Computed values

Fe2AsI (No. 187) was studied in MACE-MPA-0 (machine-learned potential), where its formation energy per atom equals 0.1 eV per atom.

Within SevenNet-l3i5 (machine-learned potential), titanium niobium oxide (TiNbO4) (No. 31) is found to have a formation energy per atom of -2.7 eV per atom.

gold lead germanide (Au8PbGe3) (No. 115) was studied in DFT-r2SCAN, where its formation energy per atom equals 0.2 eV per atom.

Within MS2, PbCs2GeI6 (No. 26) (remark: doubtful: it includes the strain energy of another functional's geometry) is found to have a formation energy per atom of -1.1 eV per atom.

TeSe11 (C2) was studied in DFT (LDA) (remark: doubtful: it includes the strain energy of another functional's geometry), where its formation energy per atom equals 0.0 eV per atom.

Within SevenNet-l3i5 (machine-learned potential), TiSnSi2O8 (P3m1) is found to have a formation energy per atom of -2.4 eV per atom.

Within DFT-r2SCAN, hafnium zirconium titanium oxide (Hf2ZrTiO8) (No. 21) (remark: doubtful: it includes the strain energy of another functional's geometry) is found to have a formation energy per atom of -3.7 eV per atom.

Hf2CH (No. 166) was studied in DFT-PBEsol, where its formation energy per atom equals -0.7 eV per atom.

Within DFT (LDA), CuPt-ordered Ga2AsSb (R3m) (remark: doubtful: it includes the strain energy of another functional's geometry) is found to have a formation energy per atom of -0.2 eV per atom.

Within DFT-PBE, Si3GeSn2 (No. 44) (remark: doubtful: it includes the strain energy of another functional's geometry) is found to have a formation energy per atom of 0.1 eV per atom.

tantalum titanium selenide (TaTi2Se6) (No. 12) was studied in rev-vdW-DF2 (remark: doubtful: it includes the strain energy of another functional's geometry), where its formation energy per atom equals -1.0 eV per atom.

Within DFT (LDA), Cd2PbO4 (Fd-3m) is found to have a formation energy per atom of -1.2 eV per atom.

Within DFT-PBEsol, ZnTe (zinc telluride) (No. 216) is found to have a formation energy per atom of -0.4 eV per atom. In experiments on it, the formation enthalpy is -28.1 kcal/mol (298 K).

Within DFT (LDA), Y2Sc2InN5 (C2/m) (remark: doubtful: it includes the strain energy of another functional's geometry) is found to have a formation energy per atom of -1.8 eV per atom.

Mo2Ta2CN3 (No. 156) was studied in WC (remark: doubtful: it includes the strain energy of another functional's geometry), where its formation energy per atom equals -0.7 eV per atom.

Within DFT-PBEsol, Al8C3Si3 (No. 8) (remark: doubtful: it includes the strain energy of another functional's geometry) is found to have a formation energy per atom of 0.2 eV per atom.

beta-MgAgSb was studied in PBE+D3 (remark: doubtful: it includes the strain energy of another functional's geometry), where its formation energy per atom equals -0.2 eV per atom.

Within WC, cesium silver fluoride (CsAgF3) (No. 140) (remark: doubtful: it includes the strain energy of another functional's geometry) is found to have a formation energy per atom of -2.0 eV per atom.

GdScO3 (gadolinium scandate) (No. 62) was studied in DFT-PBE, where its formation energy per atom equals -3.5 eV per atom.

Within SevenNet-0 (machine-learned potential), BaSrHf2O6 (I-42m) is found to have a formation energy per atom of -3.4 eV per atom.

Within SevenNet-0 (machine-learned potential), InAlN2 (R-3m) is found to have a formation energy per atom of -0.4 eV per atom.

WIrO4 (I41md) was studied in SCAN (remark: doubtful: it includes the strain energy of another functional's geometry), where its formation energy per atom equals -1.5 eV per atom.

Within SevenNet-l3i5 (machine-learned potential), hafnium niobium tantalum silicide (HfNbTa4Si12) (No. 23) is found to have a formation energy per atom of -0.5 eV per atom.

Within vdW-DF-cx, HfTiCl8 (P2) (remark: doubtful: it includes the strain energy of another functional's geometry) is found to have a formation energy per atom of -1.9 eV per atom.

Within MACE-MPA-0 (machine-learned potential), TiTaRu2 intermetallic (No. 51) is found to have a formation energy per atom of -0.5 eV per atom.

Within DFT (LDA), ZnSiPAs (No. 160) is found to have a formation energy per atom of -0.2 eV per atom.

Within DFT-PBE, pyrochlore lanthanum dititanate (No. 227) is found to have a formation energy per atom of -3.3 eV per atom.

Within r²SCAN+D4, rhombohedral Sb2Se3 (R-3m) is found to have a formation energy per atom of -0.3 eV per atom. In experiments on Sb2Se3 (Pnma), the formation enthalpy is -30.5 kcal/mol, or -0.265 eV/atom (298 K, high-temperature calorimetry).

wurtzite indium(III) antimonide was studied in MACE-MPA-0+D3(BJ) (machine-learned potential), where its formation energy per atom equals 0.0 eV per atom. As measured, InSb (F-43m) has a formation enthalpy of -7.44 kcal/mol (298 K).

CdPbSeTe (No. 160) was studied in WC (remark: doubtful: it includes the strain energy of another functional's geometry), where its formation energy per atom equals -0.4 eV per atom.

Within DFT-PBE, Li4Ta3NbO12 (R3) is found to have a formation energy per atom of -2.7 eV per atom.

A 2D form of W2Se3Te (No. 26) (1-layer-thick film) was studied in PBE+D3(BJ), where its formation energy per atom equals -0.3 eV per atom.